Relaxed structures from a DFT study of Ti5Si3 (P63/mcm); Mn5Si3-type structure, in tension along [10-10]

They can include metastable forms, forms that only their symmetry keeps from distorting, and reference structures, such as a clean host or a free molecule. Many lattices were held, and may come from another functional.

The crystal (Ti5Si3), relaxed in r2SCAN with its tensile strain held at 1% and its other strains free:
{"group": "Cmcm", "cell": {"a": 13.026, "b": 7.419, "c": 5.105}, "sites": [["Si", "4c", 0, 0.1073, 0.75], ["Si", "8g", 0.1958, 0.3048, 0.25], ["Ti", "4c", 0, 0.252, 0.25], ["Ti", "8e", 0.1663, 0, 0], ["Ti", "8g", 0.126, 0.3732, 0.75]]}

The crystal (Ti5Si3), relaxed in r2SCAN with its tensile strain held at 2.5% and its other strains free:
{"group": "Cmcm", "cell": {"a": 13.219, "b": 7.382, "c": 5.097}, "sites": [["Si", "4c", 0, 0.3937, 0.25], ["Si", "8g", 0.1956, 0.1942, 0.75], ["Ti", "4c", 0, 0.244, 0.75], ["Ti", "8e", 0.1656, 0.5, 0], ["Ti", "8g", 0.1269, 0.1287, 0.25]]}

The crystal (Ti5Si3), relaxed in r2SCAN with its tensile strain held at 5% and its other strains free:
{"group": "Cmcm", "cell": {"a": 13.541, "b": 7.325, "c": 5.084}, "sites": [["Si", "4c", 0, 0.3948, 0.25], ["Si", "8g", 0.1956, 0.1927, 0.75], ["Ti", "4c", 0, 0.238, 0.75], ["Ti", "8e", 0.1647, 0.5, 0], ["Ti", "8g", 0.128, 0.1312, 0.25]]}

The crystal (Ti5Si3), relaxed in r2SCAN with its tensile strain held at 7.5% and its other strains free:
{"group": "Cmcm", "cell": {"a": 13.864, "b": 7.276, "c": 5.071}, "sites": [["Si", "4c", 0, 0.3954, 0.25], ["Si", "8g", 0.1959, 0.1914, 0.75], ["Ti", "4c", 0, 0.2327, 0.75], ["Ti", "8e", 0.1635, 0.5, 0], ["Ti", "8g", 0.1289, 0.1332, 0.25]]}

The crystal (Ti5Si3), relaxed in r2SCAN with its tensile strain held at 10% and its other strains free:
{"group": "Cmcm", "cell": {"a": 14.186, "b": 7.232, "c": 5.058}, "sites": [["Si", "4c", 0, 0.3955, 0.25], ["Si", "8g", 0.1965, 0.1904, 0.75], ["Ti", "4c", 0, 0.2283, 0.75], ["Ti", "8e", 0.1624, 0.5, 0], ["Ti", "8g", 0.1295, 0.1348, 0.25]]}

The crystal (Ti5Si3), relaxed in r2SCAN with its tensile strain held at 12.5% and its other strains free:
{"group": "Cmcm", "cell": {"a": 14.509, "b": 7.187, "c": 5.043}, "sites": [["Si", "4c", 0, 0.3956, 0.25], ["Si", "8g", 0.1973, 0.1895, 0.75], ["Ti", "4c", 0, 0.2238, 0.75], ["Ti", "8e", 0.1609, 0.5, 0], ["Ti", "8g", 0.1298, 0.1359, 0.25]]}

The crystal (Ti5Si3), relaxed in r2SCAN with its tensile strain held at 15% and its other strains free:
{"group": "Cmcm", "cell": {"a": 14.831, "b": 7.147, "c": 5.025}, "sites": [["Si", "4c", 0, 0.3955, 0.25], ["Si", "8g", 0.1985, 0.189, 0.75], ["Ti", "4c", 0, 0.2198, 0.75], ["Ti", "8e", 0.1595, 0.5, 0], ["Ti", "8g", 0.1297, 0.1365, 0.25]]}

The crystal (Ti5Si3), relaxed in r2SCAN with its tensile strain held at 17.5% and its other strains free:
{"group": "Cmcm", "cell": {"a": 15.154, "b": 7.099, "c": 5.009}, "sites": [["Si", "4c", 0, 0.3954, 0.25], ["Si", "8g", 0.1999, 0.1884, 0.75], ["Ti", "4c", 0, 0.2153, 0.75], ["Ti", "8e", 0.1578, 0.5, 0], ["Ti", "8g", 0.1296, 0.1367, 0.25]]}

The crystal (Ti5Si3), relaxed in r2SCAN with its tensile strain held at 20% and its other strains free:
{"group": "Cmcm", "cell": {"a": 15.476, "b": 7.064, "c": 4.987}, "sites": [["Si", "4c", 0, 0.3946, 0.25], ["Si", "8g", 0.2015, 0.1885, 0.75], ["Ti", "4c", 0, 0.2123, 0.75], ["Ti", "8e", 0.1563, 0.5, 0], ["Ti", "8g", 0.129, 0.1362, 0.25]]}

The crystal (Ti5Si3), relaxed in r2SCAN with its tensile strain held at 22.5% and its other strains free:
{"group": "Cmcm", "cell": {"a": 15.798, "b": 7.017, "c": 4.969}, "sites": [["Si", "4c", 0, 0.3939, 0.25], ["Si", "8g", 0.2029, 0.1884, 0.75], ["Ti", "4c", 0, 0.2089, 0.75], ["Ti", "8e", 0.1545, 0.5, 0], ["Ti", "8g", 0.1289, 0.1357, 0.25]]}

The crystal (Ti5Si3), relaxed in r2SCAN with its tensile strain held at 27.5% and its other strains free:
{"group": "Cmcm", "cell": {"a": 16.443, "b": 6.905, "c": 4.925}, "sites": [["Si", "4c", 0, 0.1073, 0.75], ["Si", "8g", 0.2066, 0.3114, 0.25], ["Ti", "4c", 0, 0.3009, 0.25], ["Ti", "8e", 0.1508, 0, 0], ["Ti", "8g", 0.129, 0.3666, 0.75]]}

The crystal (Ti5Si3), relaxed in r2SCAN with its tensile strain held at 30% and its other strains free:
{"group": "Cmcm", "cell": {"a": 16.766, "b": 6.922, "c": 4.848}, "sites": [["Si", "4c", 0, 0.2919, 0.25], ["Si", "8g", 0.2164, 0.192, 0.75], ["Ti", "4c", 0, 0.1183, 0.75], ["Ti", "8e", 0.1563, 0.5, 0], ["Ti", "8g", 0.1445, 0.1254, 0.25]]}

The crystal (Ti5Si3), relaxed in r2SCAN with its tensile strain held at 25% and its other strains free:
{"group": "Cmcm", "cell": {"a": 16.121, "b": 6.964, "c": 4.949}, "sites": [["Si", "4c", 0, 0.3931, 0.25], ["Si", "8g", 0.2046, 0.1883, 0.75], ["Ti", "4c", 0, 0.2038, 0.75], ["Ti", "8e", 0.1529, 0.5, 0], ["Ti", "8g", 0.1289, 0.1348, 0.25]]}

The crystal (Ti5Si3), relaxed in PBEsol with its tensile strain held at 1% and its other strains free:
{"group": "Cmcm", "cell": {"a": 12.957, "b": 7.378, "c": 5.063}, "sites": [["Si", "4c", 0, 0.3933, 0.25], ["Si", "8g", 0.1961, 0.1954, 0.75], ["Ti", "4c", 0, 0.2468, 0.75], ["Ti", "8e", 0.1662, 0.5, 0], ["Ti", "8g", 0.1256, 0.1264, 0.25]]}

The crystal (Ti5Si3), relaxed in PBEsol with its tensile strain held at 2.5% and its other strains free:
{"group": "Cmcm", "cell": {"a": 13.149, "b": 7.34, "c": 5.054}, "sites": [["Si", "4c", 0, 0.3945, 0.25], ["Si", "8g", 0.1959, 0.1943, 0.75], ["Ti", "4c", 0, 0.2426, 0.75], ["Ti", "8e", 0.1656, 0.5, 0], ["Ti", "8g", 0.1265, 0.1284, 0.25]]}

The crystal (Ti5Si3), relaxed in PBEsol with its tensile strain held at 5% and its other strains free:
{"group": "Cmcm", "cell": {"a": 13.47, "b": 7.28, "c": 5.042}, "sites": [["Si", "4c", 0, 0.3958, 0.25], ["Si", "8g", 0.1959, 0.1926, 0.75], ["Ti", "4c", 0, 0.2357, 0.75], ["Ti", "8e", 0.1645, 0.5, 0], ["Ti", "8g", 0.1278, 0.1312, 0.25]]}

The crystal (Ti5Si3), relaxed in PBEsol with its tensile strain held at 7.5% and its other strains free:
{"group": "Cmcm", "cell": {"a": 13.791, "b": 7.229, "c": 5.027}, "sites": [["Si", "4c", 0, 0.1037, 0.75], ["Si", "8g", 0.1962, 0.3087, 0.25], ["Ti", "4c", 0, 0.2697, 0.25], ["Ti", "8e", 0.1634, 0, 0], ["Ti", "8g", 0.1286, 0.3668, 0.75]]}

The crystal (Ti5Si3), relaxed in PBEsol with its tensile strain held at 10% and its other strains free:
{"group": "Cmcm", "cell": {"a": 14.112, "b": 7.184, "c": 5.012}, "sites": [["Si", "4c", 0, 0.3966, 0.25], ["Si", "8g", 0.1969, 0.1901, 0.75], ["Ti", "4c", 0, 0.2257, 0.75], ["Ti", "8e", 0.1621, 0.5, 0], ["Ti", "8g", 0.1291, 0.1348, 0.25]]}

The crystal (Ti5Si3), relaxed in PBEsol with its tensile strain held at 12.5% and its other strains free:
{"group": "Cmcm", "cell": {"a": 14.432, "b": 7.138, "c": 4.994}, "sites": [["Si", "4c", 0, 0.3967, 0.25], ["Si", "8g", 0.1981, 0.1892, 0.75], ["Ti", "4c", 0, 0.2213, 0.75], ["Ti", "8e", 0.1606, 0.5, 0], ["Ti", "8g", 0.1294, 0.136, 0.25]]}

The crystal (Ti5Si3), relaxed in PBEsol with its tensile strain held at 15% and its other strains free:
{"group": "Cmcm", "cell": {"a": 14.753, "b": 7.093, "c": 4.976}, "sites": [["Si", "4c", 0, 0.3963, 0.25], ["Si", "8g", 0.1996, 0.1885, 0.75], ["Ti", "4c", 0, 0.217, 0.75], ["Ti", "8e", 0.1589, 0.5, 0], ["Ti", "8g", 0.1294, 0.1364, 0.25]]}

The crystal (Ti5Si3), relaxed in PBEsol with its tensile strain held at 17.5% and its other strains free:
{"group": "Cmcm", "cell": {"a": 15.074, "b": 7.044, "c": 4.956}, "sites": [["Si", "4c", 0, 0.3959, 0.25], ["Si", "8g", 0.2014, 0.1882, 0.75], ["Ti", "4c", 0, 0.2131, 0.75], ["Ti", "8e", 0.1574, 0.5, 0], ["Ti", "8g", 0.1291, 0.1366, 0.25]]}

The crystal (Ti5Si3), relaxed in PBEsol with its tensile strain held at 20% and its other strains free:
{"group": "Cmcm", "cell": {"a": 15.394, "b": 6.996, "c": 4.936}, "sites": [["Si", "4c", 0, 0.3951, 0.25], ["Si", "8g", 0.2034, 0.1877, 0.75], ["Ti", "4c", 0, 0.209, 0.75], ["Ti", "8e", 0.1554, 0.5, 0], ["Ti", "8g", 0.129, 0.1359, 0.25]]}

The crystal (Ti5Si3), relaxed in PBEsol with its tensile strain held at 22.5% and its other strains free:
{"group": "Cmcm", "cell": {"a": 15.715, "b": 6.941, "c": 4.912}, "sites": [["Si", "4c", 0, 0.3944, 0.25], ["Si", "8g", 0.2055, 0.1878, 0.75], ["Ti", "4c", 0, 0.2055, 0.75], ["Ti", "8e", 0.1539, 0.5, 0], ["Ti", "8g", 0.1286, 0.1353, 0.25]]}

The crystal (Ti5Si3), relaxed in PBEsol with its tensile strain held at 27.5% and its other strains free:
{"group": "Cmcm", "cell": {"a": 16.357, "b": 6.787, "c": 4.837}, "sites": [["Si", "4c", 0, 0.3906, 0.25], ["Si", "8g", 0.2127, 0.189, 0.75], ["Ti", "4c", 0, 0.1849, 0.75], ["Ti", "8e", 0.1501, 0.5, 0], ["Ti", "8g", 0.1302, 0.13, 0.25]]}

The crystal (Ti5Si3), relaxed in PBEsol with its tensile strain held at 26.25% and its other strains free:
{"group": "Cmcm", "cell": {"a": 16.196, "b": 6.843, "c": 4.866}, "sites": [["Si", "4c", 0, 0.3923, 0.25], ["Si", "8g", 0.2098, 0.1884, 0.75], ["Ti", "4c", 0, 0.1959, 0.75], ["Ti", "8e", 0.1512, 0.5, 0], ["Ti", "8g", 0.1288, 0.1326, 0.25]]}

The crystal (Ti5Si3), relaxed in PBEsol with its tensile strain held at 25% and its other strains free:
{"group": "Cmcm", "cell": {"a": 16.036, "b": 6.877, "c": 4.884}, "sites": [["Si", "4c", 0, 0.3928, 0.25], ["Si", "8g", 0.2084, 0.188, 0.75], ["Ti", "4c", 0, 0.1986, 0.75], ["Ti", "8e", 0.1521, 0.5, 0], ["Ti", "8g", 0.1288, 0.1335, 0.25]]}

The crystal (Ti5Si3), relaxed in RPBE with its tensile strain held at 1% and its other strains free:
{"group": "Cmcm", "cell": {"a": 13.148, "b": 7.489, "c": 5.164}, "sites": [["Si", "4c", 0, 0.3926, 0.25], ["Si", "8g", 0.1958, 0.1952, 0.75], ["Ti", "4c", 0, 0.2481, 0.75], ["Ti", "8e", 0.1663, 0.5, 0], ["Ti", "8g", 0.1261, 0.1269, 0.25]]}

The crystal (Ti5Si3), relaxed in RPBE with its tensile strain held at 2.5% and its other strains free:
{"group": "Cmcm", "cell": {"a": 13.344, "b": 7.451, "c": 5.156}, "sites": [["Si", "4c", 0, 0.3937, 0.25], ["Si", "8g", 0.1956, 0.1942, 0.75], ["Ti", "4c", 0, 0.2441, 0.75], ["Ti", "8e", 0.1657, 0.5, 0], ["Ti", "8g", 0.127, 0.1288, 0.25]]}

The crystal (Ti5Si3), relaxed in RPBE with its tensile strain held at 5% and its other strains free:
{"group": "Cmcm", "cell": {"a": 13.669, "b": 7.393, "c": 5.142}, "sites": [["Si", "4c", 0, 0.105, 0.75], ["Si", "8g", 0.1955, 0.3074, 0.25], ["Ti", "4c", 0, 0.2625, 0.25], ["Ti", "8e", 0.1647, 0, 0], ["Ti", "8g", 0.1283, 0.3684, 0.75]]}

The crystal (Ti5Si3), relaxed in RPBE with its tensile strain held at 7.5% and its other strains free:
{"group": "Cmcm", "cell": {"a": 13.995, "b": 7.341, "c": 5.13}, "sites": [["Si", "4c", 0, 0.3954, 0.25], ["Si", "8g", 0.1959, 0.1914, 0.75], ["Ti", "4c", 0, 0.2323, 0.75], ["Ti", "8e", 0.1636, 0.5, 0], ["Ti", "8g", 0.1291, 0.1334, 0.25]]}

The crystal (Ti5Si3), relaxed in RPBE with its tensile strain held at 10% and its other strains free:
{"group": "Cmcm", "cell": {"a": 14.32, "b": 7.3, "c": 5.114}, "sites": [["Si", "4c", 0, 0.1046, 0.75], ["Si", "8g", 0.1965, 0.3095, 0.25], ["Ti", "4c", 0, 0.2718, 0.25], ["Ti", "8e", 0.1624, 0, 0], ["Ti", "8g", 0.1297, 0.3651, 0.75]]}

The crystal (Ti5Si3), relaxed in RPBE with its tensile strain held at 12.5% and its other strains free:
{"group": "Cmcm", "cell": {"a": 14.645, "b": 7.252, "c": 5.101}, "sites": [["Si", "4c", 0, 0.1045, 0.75], ["Si", "8g", 0.1974, 0.3104, 0.25], ["Ti", "4c", 0, 0.2755, 0.25], ["Ti", "8e", 0.161, 0, 0], ["Ti", "8g", 0.13, 0.3641, 0.75]]}

The crystal (Ti5Si3), relaxed in RPBE with its tensile strain held at 15% and its other strains free:
{"group": "Cmcm", "cell": {"a": 14.971, "b": 7.216, "c": 5.081}, "sites": [["Si", "4c", 0, 0.3954, 0.25], ["Si", "8g", 0.1987, 0.1891, 0.75], ["Ti", "4c", 0, 0.2205, 0.75], ["Ti", "8e", 0.1593, 0.5, 0], ["Ti", "8g", 0.13, 0.1366, 0.25]]}

The crystal (Ti5Si3), relaxed in RPBE with its tensile strain held at 17.5% and its other strains free:
{"group": "Cmcm", "cell": {"a": 15.296, "b": 7.167, "c": 5.065}, "sites": [["Si", "4c", 0, 0.105, 0.75], ["Si", "8g", 0.2002, 0.3113, 0.25], ["Ti", "4c", 0, 0.2835, 0.25], ["Ti", "8e", 0.1578, 0, 0], ["Ti", "8g", 0.1299, 0.3635, 0.75]]}

The crystal (Ti5Si3), relaxed in RPBE with its tensile strain held at 20% and its other strains free:
{"group": "Cmcm", "cell": {"a": 15.622, "b": 7.128, "c": 5.045}, "sites": [["Si", "4c", 0, 0.1058, 0.75], ["Si", "8g", 0.202, 0.3114, 0.25], ["Ti", "4c", 0, 0.2873, 0.25], ["Ti", "8e", 0.1561, 0, 0], ["Ti", "8g", 0.1297, 0.3638, 0.75]]}

The crystal (Ti5Si3), relaxed in RPBE with its tensile strain held at 22.5% and its other strains free:
{"group": "Cmcm", "cell": {"a": 15.947, "b": 7.072, "c": 5.029}, "sites": [["Si", "4c", 0, 0.1066, 0.75], ["Si", "8g", 0.2037, 0.3115, 0.25], ["Ti", "4c", 0, 0.2907, 0.25], ["Ti", "8e", 0.1544, 0, 0], ["Ti", "8g", 0.1295, 0.3645, 0.75]]}

The crystal (Ti5Si3), relaxed in RPBE with its tensile strain held at 27.5% and its other strains free:
{"group": "Cmcm", "cell": {"a": 16.598, "b": 6.949, "c": 4.977}, "sites": [["Si", "4c", 0, 0.3909, 0.25], ["Si", "8g", 0.2089, 0.1896, 0.75], ["Ti", "4c", 0, 0.1977, 0.75], ["Ti", "8e", 0.1507, 0.5, 0], ["Ti", "8g", 0.1302, 0.1315, 0.25]]}

The crystal (Ti5Si3), relaxed in RPBE with its tensile strain held at 30% and its other strains free:
{"group": "Cmcm", "cell": {"a": 16.924, "b": 6.982, "c": 4.908}, "sites": [["Si", "4c", 0, 0.2048, 0.75], ["Si", "8g", 0.2165, 0.3079, 0.25], ["Ti", "4c", 0, 0.3814, 0.25], ["Ti", "8e", 0.1554, 0, 0], ["Ti", "8g", 0.1441, 0.3747, 0.75]]}

The crystal (Ti5Si3), relaxed in RPBE with its tensile strain held at 25% and its other strains free:
{"group": "Cmcm", "cell": {"a": 16.273, "b": 7.018, "c": 5.007}, "sites": [["Si", "4c", 0, 0.1077, 0.75], ["Si", "8g", 0.206, 0.3112, 0.25], ["Ti", "4c", 0, 0.2954, 0.25], ["Ti", "8e", 0.1528, 0, 0], ["Ti", "8g", 0.1297, 0.366, 0.75]]}
